## cubic Th3P4-type Ti₃N₄
DFT-HSE06 results
calculated minimum direct band gap: 1.063 eV

## CaTlO6Cl (P312)
GAM results
shear modulus (VRH average): 29.87 GPa
Young's modulus (Voigt–Reuss–Hill average): 79.99 GPa
single-crystal elastic constant C11: 173.2 GPa
single-crystal elastic constant C12: 113.5 GPa
single-crystal elastic constant C13: 31.79 GPa

## GeTe2 (P41212)
AM05 results
cell volume per atom: 33.2 A^3/atom

## BaNiIn (P6̄m2, No. 187)
DFT-PBEsol results
product of resistivity and electron mean free path along the c direction: 18.11 10⁻¹⁶ Ω m²

## CuGePTe (R3m)
DFT-HSE06 results
wavenumber of the lowest-lying optical phonon at the Brillouin zone centre (negative if imaginary): 52.52 cm-1

## Sr₂MgSe₃ (P3̄m1, No. 164)
PET-OMat-S (machine-learned potential) results
remark: without LO-TO splitting
highest-frequency Γ mode without LO–TO splitting: 250 cm-1

## Ti6In2N (P-3m1), on the lattice of Ti6Al2N
DFT-r2SCAN results
mean density of states in a window of roughly ±0.2 eV centred on EF: 1.001 states/eV per atom

## AgAcPH (P4/nmm, No. 129)
SevenNet-0 (machine-learned potential) results
wavenumber of the lowest-lying optical phonon at the Brillouin zone centre (negative if imaginary): 56.57 cm-1

## NiAu₂CuSn₂ (Immm, No. 71), +1.5% uniaxial strain along [001]
DFT-r2SCAN results
mean density of states in a window of roughly ±0.2 eV centred on EF: 0.404 states/eV per atom
elastic strain energy: 1.435 meV atom⁻¹
uniaxial stress σ (positive in tension): 1.792 GPa

## Li₂SiSe₃ (Cc, No. 9)
TASK results
remark: doubtful
conduction-band effective mass: 1.77 mₑ

## ordered Ge₀.₅Si₀.₅C (R3m, No. 160), at 10 GPa
HSE12s results
calculated energy band gap: 0.94 eV

## δ-HfN
DFT-HSE06 results
mean density of states in a window of roughly ±0.2 eV centred on EF: 0.266 states/eV per atom
mean magnitude of the group velocity on the Fermi surface: 12.35 10⁵ m/s

## LaEr₂Al (P4/mmm, No. 123), on the lattice of LaEr2In
DFT-PBEsol results
calculated energy band gap: 0.00 eV

## NaAgTl₂S₂Se₂ (C2, No. 5)
DFT-r2SCAN results
conduction-band effective mass: 0.10 mₑ

## CoCrN₂ (P6₃mc, No. 186)
DFT-PBEsol results
single-crystal elastic constant C33: 962.8 GPa
single-crystal elastic constant C44: 106.3 GPa
Poisson's ratio (Hill): 0.286
polycrystalline longitudinal sound velocity: 8.854 km s⁻¹
shear sound speed (polycrystalline): 4.846 km s⁻¹
θD from the mean sound velocity: 796.1 K

## YZrPt (P4/nmm, No. 129)
DFT-r2SCAN results
cell volume per atom: 24.3 A^3/atom

## Ca₃Cd₂Al (P4/mmm, No. 123)
DFT-PBEsol results
cell volume per atom: 26.1 A^3/atom

## Sr₂CaMgZn₂N₄ (Amm2, No. 38)
mTASK results
conduction-band effective mass: 0.37 mₑ

## MgAg₂SnSe₄ (I4̄2m, No. 121), +1% biaxial strain in the (100) plane
DFT-PBEsol results
elastic strain energy: 0.546 meV atom⁻¹
average of the two in-plane principal stresses (tension taken as positive): 0.335 GPa

## B11 TiAg (P4/nmm), +0.8% uniaxial strain along [110]
BEEF-vdW results
wavenumber of the lowest-lying optical phonon at the Brillouin zone centre (negative if imaginary): 85.22 cm-1

## LaAl (I4/mmm, No. 139)
DFT-r2SCAN results
mean density of states in a window of roughly ±0.2 eV centred on EF: 0.870 states/eV per atom

## Zr₂TiMnAl₃ (P6mm, No. 183)
DFT-PBEsol results
magnetic moment: 0.20 μB/atom

## TiPd₂Cd (P4/mmm, No. 123)
PET-OMAD-S (machine-learned potential) results
E_form: -0.54 eV per atom

## Ni₂Al₂Ge (P3̄m1, No. 164)
MACE-MPA-0 (machine-learned potential) results
remark: without LO-TO splitting
highest-frequency Γ mode without LO–TO splitting: 340 cm-1